Simulation summary

crystal  symmetry  case  functional  remark  result
ZnMgSe₂  R3m  -  DFT-PBEsol  without LO-TO splitting  highest zone-center phonon 294 cm⁻¹
CdAuCs₂I  P4/nmm  at 6 GPa  rMS-RPBEl  -  volume 34.1 Å³ per atom